Simulation summary

According to DFT-r2SCAN, CoPd2Au (space group #166) has a sizes of spin moments (with spin-orbit coupling, Co) of 2.26 μB, a sizes of spin moments (with spin-orbit coupling, Pd) of 0.24 μB and a net spin moment (with spin-orbit coupling) of 2.61 μB per formula unit. At the DFT-HSE06 level, C10H12Cl2CuN4O2 (space group #2) shows a calculated band gap of 3.32 eV.